Computed values

Task: estimate the r²SCAN result for Sc$_8$Sb$_3$PTe$_4$ [R-3m].
Answer: number of electrons in occupied 3p states per P atom 4.1, DOS-weighted average of E − E$_F$ over occupied P 3p states -3.61 eV, number of electrons in occupied 5s states per Te atom 1.7, DOS-weighted average of E − E$_F$ over occupied Te 5s states -12.42 eV, number of electrons in occupied 5p states per Te atom 4.7 and DOS-weighted average of E − E$_F$ over occupied Te 5p states -4.04 eV

Task: estimate the r2SCAN + SOC result for Na$_4$VSe$_4$ [P4$_2$/nmc].
Answer: orbital moment μ$_L$ of V for spins parallel to the c axis -0.016 μB and μ$_{orb}$ of V (spins ∥ a) -0.016 μB

Q: What does r²SCAN give for Zr4GeSb [P4/mcc]?
A: The Bader volume averaged over Zr sites is 19.5 Å³, the Bader volume averaged over Ge sites is 23.1 Å³ and the Bader volume averaged over Sb sites is 27.1 Å³.

Task: estimate the r²SCAN result for Rh$_2$CuAl$_3$ [P4/mmm].
Answer: unscreened free-carrier plasma energy ħω_p 4.90 eV, minimum principal-axis bare plasma energy ħω_p,min 4.74 eV, position of the lowest plasmon resonance 19.64 eV, plasmonic quality factor −ε$_1$/ε$_2$ at 633 nm 0.62, solar energy absorption of an opaque layer 39 % and daylight transmission at 10 nm thickness 31 %

Q: What does r²SCAN give for LaPtAgAl$_5$ [Imm2]?
A: The avg. Bader charge (La) is 1.51 e, the avg. Bader charge (Pt) is -4.22 e, the avg. Bader charge (Ag) is -2.60 e and the avg. Bader charge (Al) is 1.06 e.

Q: What does r²SCAN give for HfNbMn$_2$ [P4/mmm]?
A: The abs(m$_{spin}$) on Mn (SOC) is 3.48 μB.

Q: What does HSE give for ordered La$_3$PTe$_{0.5}$S$_{1.5}$ [C2/m]?
A: The calculated band-gap energy (incl. SOC) is 0.00 eV.

Q: What does r²SCAN give for Ba$_2$PaO$_3$N [Immm]?
A: The number of electrons in occupied 2p states per O atom is 4.9, the normalized first moment of the occupied O 2p projected density of states about the VBM is -3.26 eV, the number of electrons in occupied 2p states per N atom is 4.0 and the normalized first moment of the occupied N 2p projected density of states about the VBM is -1.89 eV.

Task: estimate the r2SCAN+rVV10 result for TlCdSeCl [P3m1].
Answer: formation energy -0.90 eV per atom

Task: estimate the r²SCAN result for Ra$_2$Am(BO$_3$)$_2$ [C2/m].
Answer: Bader volume averaged over Ra sites 27.0 Å³, Bader volume averaged over Am sites 20.4 Å³, Bader volume averaged over B sites 1.7 Å³ and Bader volume averaged over O sites 15.5 Å³

Task: estimate the r2SCAN + SOC result for WMo$_2$Se$_2$S$_4$ [P3m1].
Answer: valence-band spin splitting Δ$_v$ 0.00 meV and conduction-electron spin splitting 3 meV

Q: What does r²SCAN give for Ba16Pt3Ag5 [Cm]?
A: The Ba–Pt nearest-neighbor distance is 3.12 Å and the Ba–Ag nearest-neighbor distance is 3.31 Å.